formula  symmetry  system  method  remark  result
ZnNaAsO4 (100) surface  I-4, tetragonal  12.8 Å thick layer  DFT-LDA  -  ionization potential 6.93 eV
Ag2CaSiSe4 (100) surface  I222, orthorhombic  10.6 Å thick layer  MS-PBEl  doubtful: it includes the strain energy of another functional's geometry  surface energy 0.15 J/m²
SnSrBa2Te4  Amm2, orthorhombic  -  HSE06 hybrid DFT  -  mean distance from Sr to its 6 nearest neighbours 3.426 Å
ordered Si0.5Ge0.5  P2_1/m, monoclinic  -  HSE06 hybrid DFT  -  volume 21.4 Å³ per atom
Hf2Ge  P-62m, hexagonal  -  r2SCAN meta-GGA  -  density of states within about 0.4 eV of the Fermi level 0.454 states/eV per atom
AuPd4Ba2Sb3  P-4m2, tetragonal  V_Pd^0 center (site 2 of 3), 30-atom host supercell, chemical potentials taken from the elemental phases  r2SCAN meta-GGA  -  defect formation energy 1.09 eV
Al3Ag4  Immm, orthorhombic  -  HSE03  -  density of states within about 0.2 eV of the Fermi level 0.238 states/eV per atom
Zr4Mg5 (110) surface  I4/mmm, tetragonal  13.9 Å thick layer  DFT-LDA  -  density of states within about 0.2 eV of the Fermi level 1.313 states/eV per atom
Ga2ZnRuSc4  R-3m, rhombohedral  -  r2SCAN meta-GGA  -  volume 17.9 Å³ per atom
PdIrSi2 (010) surface  P2_1/m, monoclinic  10.5 Å thick layer  HSE06 hybrid DFT  -  density of states within about 0.2 eV of the Fermi level 0.241 states/eV per atom
orthorhombic SrGe2  -  Ar_i^0 center, 24-atom supercell  r2SCANh  doubtful  calculated widest gap near the Fermi level 0.217 eV; calculated gap between filled and empty levels 0.217 eV
MnCo3Ga2  P-3m1  neutral Co vacancy (next to 4 Ga and 4 Mn), 36-atom cell  r2SCAN meta-GGA  doubtful  density of states within about 0.4 eV of the Fermi level 0.623 states/eV per atom; spin polarisation near the Fermi level -0.15 %; net spin moment of the cell 30.03 μB; largest spin moment on one atom 3.405 μB
Zr2CoGa  P21/m  (010) surface, 5.6 Å film  vdW-DF3-opt2  -  work function 4.12 eV
IrPdYb  Imma, orthorhombic  -  r2SCAN meta-GGA  doubtful: two programs disagree under PBEsol  density of states within about 0.4 eV of the Fermi level 0.520 states/eV per atom; energy of mixing from YbIr2 and YbPd2 in the Fd-3m structure 32.26 meV/atom
C  P6/mmm  B substituting for C, 1 in 36  PET-OMat-S (machine-learned potential)  doubtful: it includes the strain energy of another functional's geometry  substitution energy 0.90 eV
PbBi3Fe3TiO12  P1  neutral Pb-on-Bi antisite (site 2 of 3), 40-atom cell  SCAN+rVV10  not the ground state  net spin moment of the cell 29 μB; largest spin moment on one atom 4.052 μB